Calculated properties

With PBEsol, we obtain for ordered In0.25Ga0.75Sb in P-43m, cubic an energy of mixing from InSb and GaSb in the F-43m structure of 11.57 meV/atom.